Simulation summary

Calculations on Al3B2Ru4 in P4/mmm with DFT (r2SCAN) yield a mass density of 7.99 g/cm^3, an E_compound − E_competing phases of -50 meV/atom, an energy of cohesion of 6.01 eV per atom and a D(EF) of 0.25 per eV per atom. With r²SCAN+rVV10, we obtain for Al2CS in P-4m2 a mass density of 2.69 g/cm^3 and an energy of cohesion of 5.25 eV per atom. Calculations on KPt3Si in P4mm with DFT (r2SCAN) yield a mass density of 11.73 g/cm^3, an E_compound − E_competing phases of 139 meV/atom, an energy of cohesion of 4.96 eV per atom and a D(EF) of 0.39 per eV per atom. With r²SCAN+rVV10, we obtain for As4F6S4 in Pbcm a mass density of 3.37 g/cm^3, an E_compound − E_competing phases of 67 meV/atom and an energy of cohesion of 3.44 eV per atom. With DFT (r2SCAN), we obtain for CoSi2Tm in Cmcm a mass density of 7.56 g/cm^3, an E_compound − E_competing phases of 6 meV/atom and a D(EF) of 0.42 per eV per atom. Calculations on Nb13Rh3 in Amm2 with DFT (r2SCAN) yield a mass density of 9.16 g/cm^3, an E_compound − E_competing phases of 43 meV/atom, an energy of cohesion of 6.42 eV per atom and a D(EF) of 0.75 per eV per atom. With DFT (r2SCAN), we obtain for 211 MAX phase AlCNb2 a mass density of 6.42 g/cm^3, an E_compound − E_competing phases of 2 meV/atom, an energy of cohesion of 6.60 eV per atom and a D(EF) of 0.39 per eV per atom. Experimentally, it has a density of 6.34 g/cm³ (polycrystal). Calculations on Cl2FHo in C2/c with r²SCAN+rVV10 yield a mass density of 5.33 g/cm^3 and an E_compound − E_competing phases of -5 meV/atom. With DFT (r2SCAN), we obtain for Ni6ScZn6 in Immm a mass density of 7.89 g/cm^3, an E_compound − E_competing phases of 41 meV/atom, an energy of cohesion of 3.41 eV per atom and a D(EF) of 0.47 per eV per atom. With r²SCAN+U, we obtain for Ag2AlF7Ni weberite a mass density of 5.26 g/cm^3 and an E_compound − E_competing phases of 1 meV/atom. With DFT (PBEsol), we obtain for GaS4Sc6 in Cmcm a mass density of 3.88 g/cm^3 and a D(EF) of 0.57 per eV per atom. With r²SCAN+rVV10, we obtain for Cu2HgSe3 in R3m a mass density of 6.93 g/cm^3, an E_compound − E_competing phases of 147 meV/atom, an energy of cohesion of 2.92 eV per atom and a D(EF) of 0.32 per eV per atom. With r²SCAN+rVV10, we obtain for Bi3AsTe3 in P21/m a mass density of 7.70 g/cm^3, an E_compound − E_competing phases of 73 meV/atom and an energy of cohesion of 2.73 eV per atom. With DFT (r2SCAN), we obtain for AgP2 in P21/c a mass density of 4.97 g/cm^3, an E_compound − E_competing phases of 1 meV/atom and an energy of cohesion of 3.27 eV per atom. In experiments on it, the density is 5.01 g/cm³. Calculations on O13Ti8 in R-3 with DFT (r2SCAN) yield a mass density of 4.08 g/cm^3, an E_compound − E_competing phases of 28 meV/atom and an energy of cohesion of 6.72 eV per atom. Calculations on MoNiP3W in C2/m with DFT (r2SCAN) yield a mass density of 8.52 g/cm^3, an E_compound − E_competing phases of 66 meV/atom, an energy of cohesion of 5.24 eV per atom and a D(EF) of 0.41 per eV per atom. With r²SCANh, we obtain for Ti4SiN2 in Cmcm a mass density of 4.90 g/cm^3 and an E_compound − E_competing phases of 50 meV/atom. Calculations on ZnTaO3 in P-1 with DFT (r2SCAN) yield a mass density of 7.14 g/cm^3, an E_compound − E_competing phases of 122 meV/atom and an energy of cohesion of 5.98 eV per atom. With r²SCAN+rVV10, we obtain for ilmenite-type O3SbTl in R-3 a mass density of 7.21 g/cm^3, an E_compound − E_competing phases of -82 meV/atom and an energy of cohesion of 4.17 eV per atom. Calculations on 3R-CuO2Sc with DFT (r2SCAN) yield a mass density of 4.59 g/cm^3, an E_compound − E_competing phases of 13 meV/atom and an energy of cohesion of 5.98 eV per atom. With r²SCAN+U, we obtain for BaMg2V2O8 in I41/acd a mass density of 4.24 g/cm^3 and an E_compound − E_competing phases of -22 meV/atom. Calculations on Bi2ClO4Y in P4/mmm with DFT (r2SCAN) yield a mass density of 7.51 g/cm^3, an E_compound − E_competing phases of -77 meV/atom and an energy of cohesion of 4.88 eV per atom. Calculations on O10Sr4Zr3 in Fmm2 with DFT (r2SCAN) yield a mass density of 5.18 g/cm^3, an E_compound − E_competing phases of 40 meV/atom and an energy of cohesion of 6.56 eV per atom. Calculations on Br3InMg in Pnma with r²SCAN+rVV10 yield a mass density of 4.47 g/cm^3, an E_compound − E_competing phases of 4 meV/atom and an energy of cohesion of 3.09 eV per atom. Calculations on AgSe2Y in P212121 with r²SCAN+rVV10 yield a mass density of 6.01 g/cm^3, an E_compound − E_competing phases of 12 meV/atom and an energy of cohesion of 4.64 eV per atom. As measured, it has a density of 5.79 g/cm³ (orthorhombic, AgErSe2 type, X-ray density). Calculations on Cu2MgSSe3Si in Pmn21 with DFT (r2SCAN) yield a mass density of 4.42 g/cm^3, an E_compound − E_competing phases of 13 meV/atom and an energy of cohesion of 3.78 eV per atom. Calculations on Ta5Si3O in P63/mcm with DFT (r2SCAN) yield a mass density of 12.96 g/cm^3, an energy of cohesion of 7.13 eV per atom and a D(EF) of 0.366 per eV per atom. Calculations on rhombohedral Al4C3 with DFT (r2SCAN) yield a mass density of 2.99 g/cm^3, an E_compound − E_competing phases of -224 meV/atom and an energy of cohesion of 5.54 eV per atom. As measured, it has a density of 2.99 g/cm³ (hexagonal). Calculations on Co6GaMn5 in Cmmm with DFT (r2SCAN) yield a mass density of 8.45 g/cm^3, an E_compound − E_competing phases of 53 meV/atom, an energy of cohesion of 4.09 eV per atom and a D(EF) of 0.59 per eV per atom. With DFT (r2SCAN), we obtain for Lu2Zr2O7 in C2/m a mass density of 6.17 g/cm^3, an E_compound − E_competing phases of 133 meV/atom and an energy of cohesion of 7.31 eV per atom. With DFT (r2SCAN), we obtain for Al6Fe in Cmcm a mass density of 3.52 g/cm^3, an E_compound − E_competing phases of 6 meV/atom, an energy of cohesion of 3.87 eV per atom and a D(EF) of 0.33 per eV per atom. In experiments on Al6Fe (Cmcm), the density is 3.407 g/cm³ (X-ray). Calculations on C15 CaPt2 in Fd-3m with DFT (r2SCAN) yield a mass density of 12.76 g/cm^3, an E_compound − E_competing phases of -99 meV/atom, an energy of cohesion of 5.51 eV per atom and a D(EF) of 0.68 per eV per atom.